formula & symmetry & case & theory & remark & result & lab value \\
\hline
vacancy-ordered double perovskite SnCs$_{2}$Cl$_{6}$ & Fm-3m & (111) surface plane, d$_{slab}$ = 18.6 Å & HSE06@PBE & - & EA 3.66 eV & - \\
FeCo & R-3m & (11-20) surface plane, d$_{slab}$ = 7.4 Å & PBEsol & - & magnetization M 2.13 Bohr magnetons per atom & - \\
perovskite AlTi$_{3}$C & - & neutral interstitial O atom, 40-atom simulation cell, with respect to the elemental phases & PBEsol & - & ΔE$_{f}$ -4.21 eV & - \\
GeSi9 & I-4 & Bi substituting for Ge, 1 in 4 & PBE & - & substitutional energy 1.55 eV & - \\
Ni$_{2}$HfSi$_{2}$ & I4/mmm & Sb substituting for Si, sublattice concentration 1/10 & r²SCAN+rVV10 & - & mean density of states in a window of roughly ±0.4 eV centred on E$_{F}$ 0.467 states/eV per atom & - \\
SnGeSeTe & R3m & - & PBEsol & - & calculated energy gap 0.21 eV & - \\
WTaS$_{2}$Se$_{2}$ & P3m1 & neutral W vacancy, periodic cell with 24 atoms & r2SCAN & - & mean density of states in a window of roughly ±0.4 eV centred on E$_{F}$ 0.622 states/eV per atom & - \\
Rb3NaMg4F12 & Im-3m & - & vdW-DF-cx & - & m$_{e}$* 0.50 m_e & - \\
PdPtFe$_{2}$ & Pmmm & (110) surface plane, d$_{slab}$ = 4.3 Å & revPBE & - & vacuum work function 4.67 eV & - \\
GaSb & I-4m2 & (100) surface plane, d$_{slab}$ = 13.6 Å & PBE & - & vacuum work function 4.17 eV & GaSb (F-43m): work function = 4 eV (single crystal, (100) face, p-type) \\
Zr2Co2PSb & R3m & - & PBEsol & doubtful: it includes the strain energy of another functional's geometry & ΔE$_{f}$ -0.90 eV atom⁻¹ & - \\
Li2AgCd & F-43m & (110) surface, 9.1 Å film & PBE & - & vacuum work function 3.78 eV & - \\